First-principles data

At the r2SCAN meta-GGA level, VRu3P2 (Pmc21) shows a shear modulus G of 112 GPa, an elastic modulus (E) of 291 GPa, a transverse contraction ratio of 0.30, a density of 8.79 g/cc, a hydrostatic bulk modulus of 239 GPa and a universal anisotropy factor AU of 0.14.
According to r2SCAN meta-GGA, LiInNb3Cl9 (P-1) has a shear modulus G of 11.4 GPa, an elastic modulus (E) of 29.1 GPa, a transverse contraction ratio of 0.28, a density of 3.65 g/cc, a hydrostatic bulk modulus of 21.2 GPa and a universal anisotropy factor AU of 0.84.
According to r2SCAN meta-GGA, Mg3PN (Pm-3m) has a shear modulus G of 85.9 GPa, an elastic modulus (E) of 200 GPa, a transverse contraction ratio of 0.17, a density of 2.74 g/cc, a hydrostatic bulk modulus of 100 GPa and a universal anisotropy factor AU of 0.01.
According to r²SCAN+rVV10, C18H12N2O4 (P-1) has a shear modulus G of 5.9 GPa, an elastic modulus (E) of 15.3 GPa, a transverse contraction ratio of 0.29, a density of 1.47 g/cc, a hydrostatic bulk modulus of 9.7 GPa and a universal anisotropy factor AU of 4.6.
According to r2SCAN meta-GGA, Mn4RhS8 (C2/m) has a shear modulus G of 39.4 GPa, an elastic modulus (E) of 96.7 GPa, a transverse contraction ratio of 0.23, a density of 4.22 g/cc, a hydrostatic bulk modulus of 56.6 GPa and a universal anisotropy factor AU of 0.41.
According to r2SCAN meta-GGA, TlVO(SO4)2 (P212121) has a shear modulus G of 17.5 GPa, an elastic modulus (E) of 44.3 GPa, a transverse contraction ratio of 0.27, a density of 4.15 g/cc, a hydrostatic bulk modulus of 27.0 GPa and a universal anisotropy factor AU of 1.9.
At the r2SCAN meta-GGA level, SnSi23 (Pm-3n) shows a shear modulus G of 49.3 GPa, an elastic modulus (E) of 124 GPa, a transverse contraction ratio of 0.25, a density of 2.39 g/cc, a hydrostatic bulk modulus of 83.1 GPa and a universal anisotropy factor AU of 0.04.
According to r2SCAN meta-GGA, Mg3Rh4Si (R-3m) has a shear modulus G of 85.5 GPa, an elastic modulus (E) of 217 GPa, a transverse contraction ratio of 0.27, a density of 7.66 g/cc, a hydrostatic bulk modulus of 158 GPa and a universal anisotropy factor AU of 0.03.